Calculated properties

r2SCAN+rVV10 predicts that As2Se3 (P-3m1) has an electron effective mass for density of states calculations of 0.34 m₀, a conduction-band effective DOS at 300 K of 5e+18 cm^-3, a splitting between the lowest and second-lowest conduction bands of 0.32 eV, an effective mass (holes) of 0.47 m₀, a density-of-states mass md* for holes of 2.0 m₀ and a valence band effective density of states Nv at 300 K of 7.3e+19 cm^-3.
r2SCAN+rVV10 gives K2TiI2Cl4 (I4/mmm, tetragonal) an electron effective mass for density of states calculations of 8.9 m₀, a conduction-band effective DOS at 300 K of 6.6e+20 cm^-3, a splitting between the lowest and second-lowest conduction bands of 0.00 eV, an effective mass (holes) of 1.4 m₀, a density-of-states mass md* for holes of 2.0 m₀ and a valence band effective density of states Nv at 300 K of 7.2e+19 cm^-3.
r²SCAN gives RbCoIrS3 (P2_1/m, monoclinic) an electron effective mass for density of states calculations of 9.3 m₀, a conduction-band effective DOS at 300 K of 7.1e+20 cm^-3, a gap to the next-higher conduction band in the same spin channel of 0.18 eV, an effective mass (holes) of 4.3 m₀, a density-of-states mass md* for holes of 5.6 m₀ and a valence band effective density of states Nv at 300 K of 3.3e+20 cm^-3.
r2SCAN+U predicts that Fe9O10 (P-1, triclinic) has an electron effective mass for density of states calculations of 17 m₀, a conduction-band effective DOS at 300 K of 1.8e+21 cm^-3, a gap to the next-higher conduction band in the same spin channel of 0.00 eV, an E_CBM(opposite spin) − E_CBM of 0.99 eV, an effective mass (holes) of 16 m₀ and a density-of-states mass md* for holes of 11 m₀.